Simulation summary

monoclinic As2Te3, vanadium dopant on a tellurium site (site 3 of 3), 1 in 18 | PBEsol+DMFT | largest lasting moment of a d shell in the paramagnet 3.240 μB | largest instantaneous moment of a d shell 3.471 μB
Rh3TiZr2 (No. 71) | PET-OMat-S (machine-learned potential) | volume 17.3 Å³ per atom
SrNi2Sb2 (P4/nmm), neutral Ni vacancy (5-fold site), 30-atom cell, from the pure elements | r2SCAN+rVV10 (remark: doubtful: it includes the strain energy of another functional's geometry) | formation energy 0.39 eV
RuCeSiH (No. 129), (101) surface, 10.7 Å film | PBEsol | distance between the film's outermost nuclei 9.314 Å | shortest distance between two atoms 2.181 Å
MnGa12 (Im-3), (001) surface, 7.5 Å film | PBEsol | spin polarisation near the Fermi level -2.83 % | largest spin moment on one atom 2.679 μB
SmKS2 (No. 166), (11-20) surface, 6.2 Å film | MACE-MPA-0 (machine-learned potential) | surface energy 0.71 J/m²
Fe8MoHf3 (No. 8), neutral hafnium vacancy (V_Hf) (next to 12 Fe, 1 Hf and 3 Mo), 36-atom cell, from the pure elements | SevenNet-l3i5 (machine-learned potential) | formation energy 3.69 eV
RbBrF6 (No. 166), (11-20) surface, 11.7 Å film | SCAN | theoretical band gap 4.25 eV
RhRu5 (No. 155), (10-10) surface, 8.1 Å film | HSE06 (remark: doubtful: it includes the strain energy of another functional's geometry) | surface energy 3.64 J/m²
HfCuAl5 (P4/mmm), neutral Hf vacancy, 28-atom cell | optB88-vdW | density of states within about 0.4 eV of the Fermi level 0.383 states/eV per atom
Sr4CaCdPNBi2 (No. 99) | LDA | shear modulus (Hill average) 28.36 GPa | Young's modulus (Hill average) 70.40 GPa | highest zone-centre vibration of the computed cell 586.8 cm⁻¹ | Poisson's ratio (Hill average) 0.241 | longitudinal speed of sound in a polycrystal 3.837 km/s | transverse speed of sound in a polycrystal 2.241 km/s
Cu3K2Se4O12 (No. 2), neutral selenium vacancy (V_Se) (site 1 of 2), 42-atom cell, from the pure elements | r²SCAN | formation energy 4.73 eV
Ca2Ni3GaSi4 (C222), Pd substituting for Ni (4-fold site), 1 in 9 | PBEsol (remark: doubtful: it relaxed to a cell whose proportions differ from the given one's by over 8%) | substitution energy -0.62 eV
UReB4 (Cmmm), (010) surface, 9.3 Å film | r2SCAN+SOC | density of states within about 0.2 eV of the Fermi level 0.746 states/eV per atom
AlMoNb2C2 (No. 156), neutral carbon vacancy (V_C) (site 4 of 4), 48-atom cell | HSE06 | density of states within about 0.4 eV of the Fermi level 0.308 states/eV per atom
Al2GaInN4 (No. 121), neutral indium vacancy (V_In), 40-atom cell, from the pure elements | HSE06 | formation energy 6.18 eV